{"formula": "Nb2Al2C3", "sg": "C2/m", "xc": "r²SCAN", "ρ [g/cm3]": 5.596, "average distance from each atom to its closest neighbor [Å]": 2.115, "cell length a [Å]": 9.940, "cell length b [Å]": 3.122, "cell parameter along the c axis [Å]": 5.322, "conventional unit-cell parameter β [deg]": 97.63}